Calculated properties

r2SCAN+rVV10 gives a freestanding (001)-oriented brookite (Pbca) TiO₂ film 6 cation layers thick (indexed on a 9.2 × 5.4 × 5.1 Å cell, with 1 NH3 taken up on each face per 50 Å² cell) (remark: not checked against measurements; these methods wrongly put other TiO2 phases below rutile) an excess energy over bulk rutile (space group P42/mnm) and isolated NH₃ at 0 K of 241.5 meV per cation and a bulk energy of the corresponding polymorph with respect to rutile (P42/mnm) of -15.8 meV per cation.